With LAK on r²SCAN geometries, we obtain for a Ga atom (bonded to 4 O; 3.77 Å from the defect) at interstitial H (charge -1; as a hydroxyl; nearest metals Ga at 2.4 Å, Ga at 2.4 Å, Ga at 2.5 Å, Ga at 3.0 Å and Ga at 3.2 Å) in Ga2O3 (amorphous) (remark: such values missed their lab check; a learned potential made the glass; metals trap two of the electrons; the sign means little, as η is near 1) a quadrupole coupling C_Q of ⁷¹Ga of -9.5 MHz. Calculations on a Ga atom (bonded to 4 O; 3.80 Å from the defect) at interstitial H (charge -1; as a hydroxyl; nearest metals Zn at 2.3 Å, Zn at 2.4 Å, Ga at 2.6 Å, Zn at 2.9 Å and Ga at 2.9 Å) in amorphous gallium zinc oxide with an atomic Ga:Zn ratio of 1:1 with HSE06 on r²SCAN geometries (remark: such values missed their lab check; a learned potential made the glass; metals trap two of the electrons; includes a lasting rearrangement of the glass) yield a quadrupole coupling C_Q of ⁷¹Ga of 16.9 MHz. Calculations on a Ga atom (bonded to 4 O; to 5 O without the defect; 3.33 Å from the defect) at interstitial H (charge +1; as a hydroxyl; nearest metals Ga at 2.4 Å, Ga at 2.5 Å, Ga at 2.5 Å, Zn at 3.0 Å and Ga at 3.1 Å) in amorphous Ga-Zn oxide (Ga:Zn = 5:1) with LAK on r²SCAN geometries (remark: such values missed their lab check; a learned potential made the glass) yield a quadrupole coupling C_Q of ⁷¹Ga of 8.6 MHz.